DFT results

crystal & symmetry & case & functional & result \\
\hline
zinc blende SiGe & - & - & DFT (PBE) & unit-cell parameter a 5.598 angstrom; density 3.814 g/cm³; mean nearest-neighbour distance 2.424 angstrom; average bond length from Ge to its 4 closest atoms 2.424 angstrom \\
VWGe2Si2 & No. 65 & - & DFT (PBE) & unit-cell parameter a 4.606 angstrom; unit-cell parameter b 8.036 angstrom; cell parameter along the c axis 4.618 angstrom; density 8.477 g/cm³; mean nearest-neighbour distance 2.617 angstrom; shortest nearest-neighbor distance 2.560 angstrom \\
PdTeSe & P3m1 & S substituting for Se (site 1 of 3), 1 in 12 & PBE+D3(BJ) & unit-cell parameter a 3.906 angstrom; cell parameter along the c axis 14.59 angstrom; mean distance between the dopant and its 3 nearest neighbours 2.497 angstrom; change in cell volume per atom -0.588 % \\
PbZnS2 & P63mc & Ga substituting for Pb, 1 in 8 & rev-vdW-DF2 & unit-cell parameter a 3.872 angstrom; cell parameter along the c axis 14.82 angstrom; mean distance between the dopant and its 3 nearest neighbours 2.282 angstrom; change in cell volume per atom -0.198 % \\
Fe3Co5Pt8 & No. 38 & - & DFT (PBEsol) & unit-cell parameter a 2.663 angstrom; unit-cell parameter b 5.345 angstrom; cell parameter along the c axis 29.51 angstrom \\
AlGa3N4 & No. 156 & - & DFT (r2SCAN) & unit-cell parameter a 3.163 angstrom; cell parameter along the c axis 10.28 angstrom \\
Ta2WMoN4 & No. 187 & tungsten-site lead (PbW), 1/4 substitution & DFT (PBE) & unit-cell parameter a 2.928 angstrom; cell parameter along the c axis 11.72 angstrom; mean distance between the dopant and its 6 nearest neighbours 2.392 angstrom; change in cell volume per atom 3.169 % \\
ZnNi2O4 & No. 88 & zinc-site lithium (LiZn), 1/4 substitution & DFT (PBEsol) & unit-cell parameter a 5.774 angstrom; cell parameter along the c axis 8.059 angstrom; mean distance between the dopant and its 4 nearest neighbours 1.972 angstrom; change in cell volume per atom -1.023 % \\
PtSnSe & No. 198 & tin-site arsenic (AsSn), 1/8 substitution & DFT (PBE) & unit-cell parameter a 6.344 angstrom; mean distance between the dopant and its 4 nearest neighbours 2.558 angstrom; change in cell volume per atom -1.039 % \\
Al5PAs3Sb & No. 44 & - & DFT (PBE) & unit-cell parameter a 4.092 angstrom; unit-cell parameter b 4.093 angstrom; cell parameter along the c axis 28.88 angstrom; density 3.518 g/cm³; mean nearest-neighbour distance 2.486 angstrom; shortest nearest-neighbor distance 2.430 angstrom \\
Be2YN2Br & No. 187 & - & DFT (r2SCAN) & unit-cell parameter a 3.154 angstrom; cell parameter along the c axis 8.719 angstrom \\
NbCu & P63/mmc & Ta substituting for Nb, 1 in 16 & DFT (PBEsol) & unit-cell parameter a 3.978 angstrom; cell parameter along the c axis 4.670 angstrom; mean distance between the dopant and its 6 nearest neighbours 2.566 angstrom; change in cell volume per atom -0.033 % \\